According to HSE06, the (11-20) surface of Cd2AsCl (space group P3m1) (6.6 Å film) has an IP of 5.65 eV. According to PBE, an ultrathin sheet of ScBiSSeTe (remark: doubtful) has an IP of 5.46 eV. At the HSE06@PBE level, a (11-20)-oriented surface of InGaPAs (space group P3m1) (8.3 Å film) shows an IP of 5.63 eV. According to PBE, a thin (100)-oriented layer of GeSiN2O (about 10 Å thick (on the ordered crystal's own axes), with P for the outermost N) has an IP of 5.71 eV. At the PBE+D4+U level, an ultrathin sheet of ordered Cd0.5Zn0.5Cl2 shows an IP of 7.90 eV. According to PBEsol, a (11-20)-oriented surface of AlGaMgO4 (space group R3m) (6.3 Å film) has an IP of 6.18 eV. According to LDA, a (11-20)-oriented surface of ordered Ga0.8Al0.2As (space group Cm) (4.0 Å film) has an IP of 5.41 eV. At the r2SCAN+D3(BJ) level, a sheet of InGaSeTe (space group P3m1) (4 layers) (remark: doubtful) shows an IP of 4.72 eV.